Computed values

interstitial H in amorphous In-Ga-Zn oxide (In:Ga:Zn = 1:1:4), charge -1, with H bonded to Zn at 1.59 Å, and 2.59 Å from the nearest O
functional: r2SCAN
remark: a learned potential made the glass; this method's wavenumbers just missed their lab check
highest harmonic wavenumber of H: 1638 cm-1
net Bader charge of H: -0.45 e

interstitial H in amorphous In2O3, charge -1, with H bonded to In at 1.88 Å, and 2.59 Å from the nearest O
functional: r2SCAN
remark: a learned potential made the glass; this method's wavenumbers just missed their lab check
highest harmonic wavenumber of H: 1229 cm-1
net Bader charge of H: -0.47 e

H_i in a-In-Ga-Zn-O (In:Ga:Zn = 2:3:1), H attached to In (1.79 Å) and a second In (2.06 Å), 2.49 Å from the closest O, charge state q = -1
functional: r2SCAN
remark: a learned potential made the glass; this method's wavenumbers just missed their lab check
highest harmonic wavenumber of H: 1640 cm-1
net Bader charge of H: -0.43 e

an O vacancy holding one H in amorphous InGaZnO4, charge +1, with H bonded to Zn at 1.87 Å, In at 1.87 Å, and 2.81 Å from the nearest O
functional: r2SCAN
remark: a learned potential made the glass; this method's wavenumbers just missed their lab check
highest harmonic wavenumber of H: 1410 cm-1
net Bader charge of H: -0.45 e

H_i in a-In-Ga-Zn-O (In:Ga:Zn = 2:1:1), charge state q = -1, H with one In neighbor at 1.84 Å, Zn neighbors at 1.86 and 1.87 Å and the closest O 2.33 Å away
functional: r2SCAN
remark: a learned potential made the glass; this method's wavenumbers just missed their lab check
highest harmonic wavenumber of H: 1557 cm-1
net Bader charge of H: -0.46 e

one H sitting in an O vacancy of amorphous Ga-Zn oxide having Ga:Zn = 1:2, H attached to Zn (1.63 Å) and a second Zn (1.90 Å), 2.60 Å from the closest O, charge state q = -1
functional: r2SCAN
remark: a learned potential made the glass; this method's wavenumbers just missed their lab check
highest harmonic wavenumber of H: 1552 cm-1
net Bader charge of H: -0.47 e

H_i in a-In-Ga-Zn-O (In:Ga:Zn = 1:3:2), charge: -1, H–Ga bond: 1.58 Å, nearest O to H: 2.54 Å
functional: r2SCAN
remark: a learned potential made the glass; this method's wavenumbers just missed their lab check
highest harmonic wavenumber of H: 1819 cm-1
net Bader charge of H: -0.42 e

an O vacancy holding one H in amorphous In-Zn oxide (In:Zn = 2:1), charge -1, with H bonded to Zn at 1.80 Å, In at 1.92 Å, Zn at 2.15 Å, and 2.60 Å from the nearest O
functional: r2SCAN
remark: a learned potential made the glass; this method's wavenumbers just missed their lab check
highest harmonic wavenumber of H: 1354 cm-1
net Bader charge of H: -0.49 e